Computed values

Crystal  Symmetry  System  Functional  Calculated minimum direct band gap [eV]  measured
Sb2Se2Te  No. 160  two-dimensional crystal, 3 ML  r2SCAN+rVV10  0.168  -
In3PSb2  No. 44  (010)-oriented surface, 20.1 Å slab  HSE06+D3(BJ)  0.874  -
zinc-blende InP  F-43m  (110) surface, 16.9 Å film  HSE06@PBE  1.499  bulk InP (sphalerite, F-43m): band gap = 1.35 eV (at Γ)
AsBrZr  No. 156  two-dimensional crystal, 1 monolayer  DFT-LDA  1.723  -